First-principles data

| Formula | Symmetry | Case | Method | Remark | Result |
|---|---|---|---|---|---|
| the reaction cyclo[C(CH2CH3)CH2CH2CHCH]* → EtCpH* + H* on Si-terminated IrSi(011) (axes b < a < c) | - | EtCpH: 1-ethylcyclopentadiene | harmonic transition-state theory on rev-vdW-DF2 | this method missed its lab check on barriers | log10 of the forward rate coefficient in s⁻¹ at 200 °C 3.2; log10 of the forward rate coefficient in s⁻¹ at 300 °C 4.9; log10 of the forward rate coefficient in s⁻¹ at 400 °C 6.2; log10 of the reverse rate coefficient in s⁻¹ per surface site at 300 °C, for unit coverages of the reacting species 4.0 |
| iridium (111) surface, bare before adsorption, with 15.7 × 10¹⁴ Cl atoms/cm² adsorbed | - | reaction 1/2 Cl2(g) → Cl(surface), in-plane supercell area: 0.76 nm2 | r²SCAN+rVV10 | this method missed its lab check; a rebuilt layer, which a real surface needn't reach | mean differential reaction energy over the range from zero to this coverage -1.25 eV; mean energy change of the reaction on going from 11.8 nm⁻² to this coverage -0.50 eV |
| the gas-phase reaction Fe(hfac)3 → Fe(hfac)2 + hfac | - | hfac: hexafluoroacetylacetonato | ωB97M-V//PBE0-D3(BJ) | not checked against measurements; a ground state's spin is unsure | BDE at 298 K 216.1 kJ/mol; reaction Gibbs free energy at 298 K and 1 bar 153 kJ/mol; reaction Gibbs free energy at 500 K and 1 bar 108 kJ/mol; reaction Gibbs free energy at 700 K and 1 bar 62 kJ/mol |
| GaAs | - | point defect V_{Ga}, charge -3, atom: Ga with 4 As at 2.42 to 2.49 Å, 3.9 Å from the defect | r²SCAN ΔSCF | such values missed their lab check, which had only other elements; one k-point can split like atoms by about 0.3 eV | Ga 2p core-level shift (CLS) referenced to the ideal bulk crystal -0.83 eV; initial-state term of ΔEB(Ga 2p) (defective minus perfect crystal) -0.82 eV; final-state contribution to the Ga 2p core-level shift relative to the perfect crystal -0.01 eV |
| single Li adatom on free-standing pristine monolayer 1H-WSe2 under 4% biaxial tensile strain | - | at the saddle point for penetration through the sheet | r²SCAN+rVV10 | - | distance from the sheet's mid-plane 0.40 Å; Bader charge of Li 0.81 e; local magnetic moment on the Li atom from Hirshfeld partitioning 0.03 Bohr magnetons; total magnetic moment 1 Bohr magnetons; r_min(Li–Se) 2.33 Å; r_min(Li–W) 2.35 Å |
| a single Ir adatom on Cu(110) under 1.5% of biaxial tension | - | - | transition-state theory on PBEsol with r²SCAN+rVV10's prefactor | not checked against measurements; the adatom is metastable, as it's lower once it enters or rearranges the surface | Γ_hop per path in the easiest direction at 25 °C 1400 s⁻¹; Γ_hop per path in the easiest direction at 100 °C 97000 s⁻¹; Γ_hop per path in the easiest direction at 250 °C 1.2e+07 s⁻¹; Γ_hop per path in the easiest direction at 400 °C 1.8e+08 s⁻¹ |
| amorphous InGaZnO4 | - | O atom (bonded to 1 Ga and 2 Zn; 3.17 Å from the defect) at an O vacancy holding one H (charge -1; as H on metal; the missing O was bonded to 1 In, 1 Ga and 1 Zn; nearest metals In at 1.6 Å, Ga at 1.7 Å, Zn at 2.5 Å, Zn at 2.7 Å and Ga at 3.7 Å) | r2SCAN meta-GGA | such values missed their lab check; a learned potential made the glass; metals trap two of the electrons, and in HSE06 such forms are almost never as stable as charge +1 | C_Q(¹⁷O) 4.19 MHz; EFG tensor asymmetry 0.81 |
| tetragonal (P42/nmc) ZrO2 with Gd on 12.5% of the cation sites and Nb on 12.5% of the cation sites | - | stress-free, one quasi-random Zr24Gd4Nb4O64 cell | HSE06 on r²SCAN+rVV10 geometries | not checked against measurements; 4f levels left out | calculated energy band gap (counting any defect levels) 4.84 eV |
| the aqueous cleavage of the Si-O bond of Si(CH3)3-OSiH3 (a cluster model of a low-k organosilicate) by HF2⁻ | - | 3 further explicit waters, etchant at 1 mol/L, associative path | ωB97M-V/SMD//B3LYP-D4 | this method missed its lab check; the change with temperature is unreliable | activation free energy at 80 °C (largest rise from the reactants or any earlier minimum) 90.7 kJ/mol; common logarithm of the transition-state theory (TST) rate per bond per second in 1 molar etchant at 80 °C -0.6 |
| amorphous GeSe2 | - | reaction Se-Se + HF → Se-F + H-Se of one molecule with one Se-Se bond, at one 2.36 Å bond picked as typical, with the attacked Se bonded to 1 Se and 1 Ge, and the leaving Se to 1 Ge and 1 Se at an angle of 98° to the bond | PBE0-D3(BJ) on r²SCAN+rVV10 geometries | a learned potential made the glass; the attacked bond doesn't fully break | calculated cell bandgap at the Γ point after the reaction 2.21 eV |
| pristine Ru(0001) | - | RuO4 adsorbed on a full inhibitor layer of benzaldehyde (bound by benzaldehyde → C7H5O* + ½ H2; 2.5 per nm²), less one molecule per cell,, lateral cell area 1.57 nm², under 10 Pa of gas | transition-state theory on rev-vdW-DF2//r²SCAN+rVV10 | not checked against measurements; the adsorbed precursor has a lower state, perhaps behind a barrier; with estimated vibrations | log10 θeq of the intact molecule at 250 °C, neglecting reactions 0.0 |
| O3 on GaN(0001) with 75% of top Ga sites capped by NH2 and 25% by NH3 | - | coverage 0.95 per nm², reacted: split into O (on N) and O2 (unbound), 1 O-O bond opened | HSE06-D3//r²SCAN+rVV10 | not checked against measurements; the slab has an unscreened polarization field; other products may be lower | reactive adsorption energy E_ads vs. gas-phase adsorbate (more negative = stronger binding) -2.13 eV |
| the reaction TiBr4* → TiBr3* + Br* on Si-terminated C54-TiSi2(111) | - | - | r²SCAN+rVV10//rev-vdW-DF2 | this method puts whole depositions too far uphill | energy change of the surface reaction, each species adsorbed on its own -0.18 eV |
| Ti–O bond cleavage in Ti(OH)3-OTi(OH)3 (a cluster model of TiO2) by OH⁻ in aqueous solution | - | hydrolysis reaction, 3 additional explicit waters, etchant concentration 1 mol/L | ωB97M-V/C-PCM//B3LYP-D4 | this method missed its lab check; the change with temperature is unreliable; the metal has fewer neighbors than in many solids, so may react far more easily than its film; the metal may hold too few waters; ωB97M-V's barriers on metals are below measured ones; forms with a further bridge, which can be much lower, were left out | common logarithm of the transition-state theory (TST) rate per bond per second in 1 molar etchant at 80 °C 7.7 |
| a-SiO2 terminated by OH at an areal density of 4.1 nm⁻² | - | band of the Si-O stretch of OH bonded to Si (mixed with the bend of OH bonded to Si; motion of the slab's own bonds; one mode per cell) at the reacting site after the step O-H* + SiH2I2 → O-SiH2I* + HI, slab model with a cell area of 1.5 nm² | DFT (PBEsol) | not checked against measurements; one small patch, and a learned potential made the glass; the product may have lower forms | IR intensity per cell from the dynamic dipole normal to the surface 53 km/mol |
| 4H-SiC | - | point defect C_{i}, 4H polytype, charge state 0, S = 1, approximately Cs symmetry | DD-PBE0 on HSE06 geometries | such values missed their lab check; not corrected for spin contamination; values under 150 MHz may be the supercell's | electron spin dipole-dipole part of the fine-structure parameter D 2276 MHz; magnitude of the zero-field splitting parameter E (spin-spin contribution only) 70 MHz |
| gaseous HfF2(OH) | - | name: difluoro(hydroxo)hafnium | ωB97X-D3(BJ) | - | hafnium–fluorine distance (centre to ligand) 1.920 Å; Hf–O distance 1.914 Å; angle subtended at Hf by two F atoms 119 °; bond angle ∠(F–Hf–O) 120 ° |
| monoclinic ZrO2 | P21/c | N on O's site next to interstitial H, charge 0, at a 3-fold site of O, C1 symmetry, local vibrational mode: the highest of 2, mainly a stretch of N-H | r2SCAN meta-GGA | - | fraction of the mode's kinetic energy localized on the defect's H atom 0.94; fraction of the mode's kinetic energy localized on the defect's N atom 0.06 |
| amorphous In-Ga-Zn oxide (In:Ga:Zn = 4:1:1) | - | Ga atom (bonded to 4 O; to 5 O without the defect; 2.25 Å from the defect) at an O vacancy (charge +2; the missing O was bonded to 3 In and 1 Ga; nearest metals In at 2.2 Å, Ga at 2.2 Å, In at 2.4 Å, In at 2.7 Å and Zn at 3.0 Å) | r2SCAN meta-GGA | such values missed their lab check; a learned potential made the glass; includes a lasting rearrangement of the glass | ⁷¹Ga quadrupole coupling constant (C_Q) 29.2 MHz; EFG tensor asymmetry 0.32 |
| Σ39 (752)[-111] symmetric tilt grain boundary in bcc Mo | - | - | PBEsol + Landauer transport | the same calculation in r2SCAN missed its lab check | specific resistance (resistance × area) 0.766 fΩ m²; mean electron reflection probability 48.5 %; G/A (Landauer) 0.6333 ×10¹⁵ S/m² |
| conversion of HCl + Hf(OH)3(OHf(OH)3) to HfCl(OH)3 + Hf(OH)4 in water | - | undissociated solutes at 1 mol L⁻¹ in pure water, no explicit solvent molecules | ωB97M-V/C-PCM//B3LYP-D4 | checked against only a few measurements | ΔG of reaction (25 °C) -39.4 kJ/mol |
| InN | P63mc | shear displacement of 1/3[-12-10] across the (10-10) slip plane, slip between atomic layers 2.03 Å apart, 2% in-plane biaxial tension | LDA on r²SCAN geometries | not checked against measurements | unstable stacking energy, atoms relaxed only perpendicular to the fault plane 1640 mJ/m² |
| clean α-Al2O3(0001) | - | C atom (in CH3; bonded to 3 H, and to Al of the surface) of reacted SiMe3F (split into C2H6FSi (on Al and O) and CH3 (on Al)), coverage 0.73 × 10¹⁴ cm⁻² | r²SCAN on r²SCAN+rVV10 geometries | other products may be lower | Bader charge on C in the ground state -0.71 e; q_Bader(C) with the core hole (hole charge included) -1.35 e; ΔN_Bader of the adsorbate (core-hole state minus ground state, overestimates charge transfer) 0.15 |
| Ge–Xe pair (neutral atoms, isolated) | - | ΔE = E_pair − ΣE_atom, lowest electronic state identified | scalar-relativistic LDA | not checked against measurements | E_int at R = 0.7 Å 829.8 eV; E_int at R = 0.8 Å 504.3 eV; E_int at R = 0.9 Å 310.6 eV; E_int at R = 1 Å 197.7 eV; E_int at R = 1.1 Å 130.4 eV; E_int at R = 1.2 Å 88.25 eV |
| F-terminated Si(100)-(2×1), one F per dimer atom | - | etch step (*Si)2(*SiF)Si• + PF5(g) → (*Si)2(*SiF)SiF + PF4(g) (the dangling bond taking F from PF5), in-plane supercell area: 1.18 nm2 | rev-vdW-DF2//r²SCAN+rVV10 | not checked against measurements; its electronic state is in doubt | energy of reaction from the isolated reactants to the adsorbed products, without desorption 0.34 eV |
| the reaction (Cp)* → cyclo[CCHCHCHCH]* + H* on Co(0001) | - | - | harmonic transition-state theory on RPBE//rev-vdW-DF2 | - | log10 of the forward rate coefficient in s⁻¹ at 200 °C 2.0; log10 of the forward rate coefficient in s⁻¹ at 300 °C 4.0; log10 of the forward rate coefficient in s⁻¹ at 400 °C 5.5; log10 of the reverse rate coefficient in s⁻¹ per surface site at 300 °C, for unit coverages of the reacting species 9.1 |
| cleavage of the Hf–O bond by H2O2 (O–O bond retained) in water for the Hf(OH)2F-OHf(OH)3 cluster model of HfO2 | - | 3 additional explicit water molecules, 1 M etchant, pathway in which the metal first binds the incoming group | r²SCAN-D4/SMD//B3LYP-D4 | this method missed its lab check; the change with temperature is unreliable; the metal has fewer neighbors than in many solids, so may react far more easily than its film; the metal may hold too few waters; ωB97M-V's barriers on metals are below measured ones; forms with a further bridge, which can be much lower, were left out | common logarithm of the transition-state theory (TST) rate per bond per second in 1 molar etchant at 80 °C 5.6 |
| bare W(110) | - | reaction HfCp2Cl2 → Hf(C5H5)2Cl* + Cl* (HfCp2Cl2 = dichlorobis(cyclopentadienyl)hafnium) at a full inhibitor layer of acetic acid (bound by AcOH → C2H3O2* + ½ H2; 7.4 per nm²), less one molecule per cell,, 1.48 nm² cell | rev-vdW-DF2//r²SCAN+rVV10 | not checked against measurements; a product has no bond to the surface, and might desorb; the inhibitors move aside, over an unknown barrier | reaction energy from the separated reactants to the adsorbed products 0.62 eV |
| Si0.5Ge0.5(100)-(2×1), one H per dimer atom, with 1.6 H per nm² then replaced by I | - | in-plane supercell area: 1.23 nm2 | rev-vdW-DF2//r²SCAN+rVV10 | one random arrangement of the alloy; r2SCAN+rVV10 missed its lab check on level shifts | vacuum level shift relative to the unmodified surface, referenced to the electrostatic potential deep in the slab 0.49 eV |
| gas-phase abstraction Ir(EtCp)(cod) + H → Ir(cyclo[C(CH2CH2)CHCHCHCH])(cod) + H2 | - | cod: 1,5-cyclooctadiene | ωB97X-D3(BJ) | - | q_Ir (Hirshfeld, product 1) 0.19 e; H–H bond distance (new bond, second product) 0.76 Å; H–H Mayer bond order (newly formed bond, second product) 1.00 |
| NiSi | Pnma | Pd migration by the vacancy mechanism, on Si's site, paired with a vacancy of Si, axes b < a < c | r2SCAN meta-GGA | - | q_Bader(Pd) at the transition state -0.58 e; m_Pd at the TS 0.0 Bohr magnetons; relaxation volume ΔV_rel at the transition state 3.6 Å3; minimum Pd-Si distance at the transition state 2.23 Å; minimum Pd-Ni distance at the transition state 2.46 Å |
| gaseous Ga(NCO)3⁺ | - | doublet, cation of: tris(isocyanato)gallium | ωB97X-D3(BJ) | - | ZPE 1.064 eV |